{"compound": "F-covered AlN(0001), θ = 0.75 per top Al atom", "system": "recoil ejection of N from the surface, kick along the outward normal to the N atom, which has 4 N-Al bonds to the surface and lies 2.23 Å below the highest atom, 1.00 nm² cell at 0 K", "method": "r²SCAN", "mean length of its N-Al bonds to the surface (before the kick) [Å]": 1.94, "Bader charge of the kicked N (before the kick) [e]": -2.36, "mean Bader charge of the Al bonded to it (before the kick) [e]": 2.42}